Calculated properties

According to DD-PBE0 on HSE06 geometries, the V_{O}-Ti_{Hf} associate in monoclinic HfO2 (space group P21/c, #14) (q = -2, S = 1, 4-coordinate O site, mean O–Hf distance 2.20 Å, near-C1 symmetry) has a net spin on all the Hf atoms of 0.13 electrons, a net spin on all the O atoms of 0.27 electrons and a net spin on all the Ti atoms of 1.59 electrons.
According to DD-PBE0 on HSE06 geometries, the N_{O} defect in hafnon (HfSiO4) (spin-1/2 center with charge +2 and roughly C1 symmetry) (remark: a lower, rearranged state exists) has a net spin on all the Hf atoms of 0.00 electrons, a net spin on all the N atoms of 0.81 electrons, a net spin on all the O atoms of 0.18 electrons and a net spin on all the Si atoms of 0.01 electrons.
At the PBEsol on HSE06 geometries level, a vacancy of O next to a vacancy of O in HfZrO4 (space group Pc) (polar orthorhombic phase, Hf and Zr in alternate (001) planes, charge +1, spin 1/2, on the O site with 1 Hf and 2 Zr at a mean 2.11 Å and the O site with 2 Hf and 2 Zr at a mean 2.19 Å, about C1 symmetry) shows a net spin on all the Hf atoms of 0.23 electrons, a net spin on all the O atoms of 0.35 electrons and a net spin on all the Zr atoms of 0.42 electrons.